DFT results

formula & space group & case & method & remark & result \\
\hline
bixbyite In$_{2}$O$_{3}$ & Ia-3 & Zn on the In site ($\mathrm{Zn_{In}}$), C2-symmetric In site, charge -1 & hybrid DFT (HSE06) & - & smallest eigenvalue of the on-site force-constant matrix of Zn 4.8 eV/Å²; intermediate principal value of the onsite force-constant tensor Φ$_{ii}$ of the zinc atom 7.2 eV/Å²; largest eigenvalue of the on-site force-constant matrix of Zn 8.2 eV/Å² \\
MgO & Fm-3m & Zn on Mg's site, neutral & DFT (r2SCAN) & - & direction-independent on-site spring constant k of zinc 10.1 eV/Å² \\
beta-Si$_{3}$N$_{4}$ & - & Zn on the Si site ($\mathrm{Zn_{Si}}$), charge -2 & DFT (r2SCAN) & - & smallest eigenvalue of the on-site force-constant matrix of Zn 14.1 eV/Å²; intermediate principal value of the onsite force-constant tensor Φ$_{ii}$ of the zinc atom 15.8 eV/Å²; largest eigenvalue of the on-site force-constant matrix of Zn 18.9 eV/Å² \\
B3 AlSb & - & Zn on the Al site ($\mathrm{Zn_{Al}}$), charge -1 & hybrid DFT (HSE06) & - & direction-independent on-site spring constant k of zinc 5.8 eV/Å² \\
4H-SiC & P63mc & Zn on Si's site, 4H polytype, hexagonal (h) Si site, charge -2 & hybrid DFT (HSE06) & from a small supercell, whose images affect the defect strongly & smallest eigenvalue of the on-site force-constant matrix of Zn 13.1 eV/Å²; intermediate principal value of the onsite force-constant tensor Φ$_{ii}$ of the zinc atom 13.7 eV/Å²; largest eigenvalue of the on-site force-constant matrix of Zn 13.7 eV/Å² \\